DFT results

[GLLB-SC] epsilon-InSe in P-6m2, sheet, 2 layers: CBM effective mass = 0.18 m0
[r²SCAN+D4] monoclinic Al₃Ga₂InP₆ in C2: CBM effective mass = 0.39 m0